Computed values

Calculations on a Ga atom (bonded to 4 O; 3.30 Å from the defect) at interstitial H (charge -1; as a hydroxyl; nearest metals Zn at 2.4 Å, Zn at 2.4 Å, Zn at 2.7 Å, Zn at 2.9 Å and Ga at 3.3 Å) in amorphous Ga-Zn oxide (Ga:Zn = 1:2) with DFT (r2SCAN) (remark: such values missed their lab check; a learned potential made the glass; metals trap two of the electrons, and in HSE06 such forms are almost never as stable as charge +1; includes a lasting rearrangement of the glass; the sign means little, as η is near 1) yield a C_Q(⁷¹Ga) of -6.5 MHz and a quadrupolar asymmetry parameter η_Q of 0.99. With HSE06 on r2SCAN geometries, we obtain for a Ga atom (bonded to 4 O; 2.80 Å from the defect) at an O vacancy holding two H (charge +2; as one H on metal and a hydroxyl; the missing O was bonded to 2 Ga and 2 Zn; nearest metals Zn at 1.5 Å, Ga at 1.9 Å, Zn at 2.2 Å, Ga at 2.3 Å and Ga at 3.3 Å) in amorphous In-Ga-Zn-O (In:Ga:Zn = 1:3:2) (remark: such values missed their lab check; a learned potential made the glass; the sign means little, as η is near 1) a C_Q(⁷¹Ga) of 17.5 MHz.